Calculated properties

At the PET-MAD level, Lu2Sc4WN8 in Cm (temperature: 1600) shows a difference between the largest and the smallest expansion along the cell's axes, from 300 K to 1600 K, in dynamics under a universal potential of 0.6 10⁻⁶/K.